Calculated properties

formula; space group; method; remark; result
RbS3Tl; No. 4; HSE06; -; calculated band gap 1.82 eV
potassium trithionate (K2S3O6); No. 62; r2SCAN shifted to the HSE06 gap; -; "energy at which direct absorption first reaches 1 per micrometre 5.36 eV; calculated onset–gap separation (E_onset − E_gap) 0.30 eV; energy at which direct absorption first reaches 10 per micrometre 6.80 eV; coefficient of direct absorption for 589 nm light 0.00 per μm; photovoltaic efficiency limit of a 0.5 μm film from direct optical transitions 0.0 %"
BrCuLaNb2O7; No. 123; r2SCAN; -; B0 157 GPa
CrO6W2; No. 143; r2SCAN+U; -; "chromium 3d occupation number per atom 4.1; VBM-referenced center of mass of the occupied Cr 3d partial DOS -3.44 eV; tungsten 5d occupation number per atom 3.4; VBM-referenced center of mass of the occupied W 5d partial DOS -4.86 eV; oxygen 2p occupation number per atom 4.9; VBM-referenced center of mass of the occupied O 2p partial DOS -5.11 eV"
Mo4Zn5; No. 139; r2SCAN; -; heat of formation 0.04 eV per atom
Fe3Ga4V9; No. 6; r2SCAN; -; "shortest V–V bond length 2.30 Å; minimum vanadium–iron bond distance d_min 2.34 Å; minimum iron–gallium bond distance d_min 2.61 Å; minimum vanadium–gallium bond distance d_min 2.61 Å"
Fe2PtZr5; No. 140; r2SCAN; metallic, and in good metals electrons carry most of the heat; "B/G 7.81; longitudinal acoustic velocity 4.09 km s⁻¹; transverse sound velocity 1.35 km s⁻¹; average acoustic velocity 1.54 km s⁻¹; Debye characteristic temperature 171 K; minimum lattice contribution to the thermal conductivity 0.53 W/mK"
Th3CmO8; No. 166; HSE06; -; calculated band gap 0.32 eV
ScHfZnGa; P4mm; r2SCAN; -; Fermi-level density of states g(EF) in the presence of SOC 0.25 per eV per atom
MgNi2Bi4; Cmcm; r2SCAN+rVV10; -; "principal EFG component Vzz at the Mg site -2.90 ×10²¹ V/m²; ηQ(Mg) 0.24; magnitude of CQ(Mg) 14.0 MHz; highest zero-field quadrupole resonance frequency of the Mg nuclei 4.15 MHz"
Ba4CuNb3O12; No. 229; r2SCAN; -; "conduction-band density-of-states effective mass 6.0 m_0; 300 K effective density of conduction-band states NC 3.7e+20 cm^-3; energy difference between the first and second conduction bands 0.00 eV; hole effective mass mp* 1.5 m_0; density-of-states mass md* for holes 8.2 m_0; effective valence band density of states (300 K) 5.9e+20 cm^-3"
Al2GeLa2; No. 63; r2SCAN; -; "germanium 4s occupation number per atom 1.3; barycentre of the filled part of the Ge 4s band referenced to the Fermi energy -8.52 eV; germanium 4p occupation number per atom 3.0; barycentre of the filled part of the Ge 4p band referenced to the Fermi energy -2.25 eV"
LaRh4O8; R-3m; r2SCAN; -; "average Bader volume of La 20.1 Å3; average Bader volume of Rh 12.1 Å3; average Bader volume of O 13.3 Å3"
HfTiSnC; P-6m2; r2SCAN; -; "optical reflectivity R at 450 nm 50 %; optical reflectivity R at 550 nm 47 %; optical reflectivity R at 633 nm 47 %; optical reflectivity R at 650 nm 47 %"
BCuLa2Pt6; No. 166; r2SCAN; -; "lanthanum 5d occupation number per atom 2.0; barycentre of the filled part of the La 5d band referenced to the Fermi energy -3.18 eV; lanthanum 4f occupation number per atom 0.2; barycentre of the filled part of the La 4f band referenced to the Fermi energy -2.47 eV; platinum 5d occupation number per atom 8.9; barycentre of the filled part of the Pt 5d band referenced to the Fermi energy -3.23 eV"
CdGdPd; No. 189; r2SCAN; -; "ε1 at 633 nm -4.9; imaginary part of the dielectric function at 633 nm 16"